Computed values

Calculations on an isolated pair of neutral Li and Ti atoms (lowest electronic state found, spin-unrestricted) with scalar-relativistic r2SCAN yield a number of spin-up minus spin-down electrons with the atoms 0.3 Å apart of 1, a number of spin-up minus spin-down electrons with the atoms 0.35 Å apart of 1, a number of spin-up minus spin-down electrons with the atoms 0.4 Å apart of 1, a number of spin-up minus spin-down electrons with the atoms 0.45 Å apart of 1, a number of spin-up minus spin-down electrons with the atoms 0.5 Å apart of 1 and a number of spin-up minus spin-down electrons with the atoms 0.6 Å apart of 1. With ωB97M-V/SMD//B3LYP-D4, we obtain for F⁻ attack on a Si(OSiH$_{3}$)(OH)$_{2}$-OSiH$_{3}$ cluster representing SiO$_{2}$ with Si–O bond rupture in aqueous medium (3 extra explicit H2O, [etchant] = 1 M, associative pathway) (remark: this method missed its lab check) a reactant-complex free energy at 25 °C, referenced to the free reactants of 19.5 kJ/mol, a Gibbs energy of activation Δ‡G for TS1 measured from the isolated reactants (formation of the Si-F bond, 25 °C) of 34.0 kJ/mol, a Gibbs free energy of the intermediate (adduct) relative to the separated reactants at 25 °C of 26.6 kJ/mol, a ΔG of TS2 vs. separated reactants (Si–O cleavage, 25 °C) of 66.3 kJ/mol and a Gibbs free energy of the product complex relative to the separated reactants at 25 °C of 35.8 kJ/mol.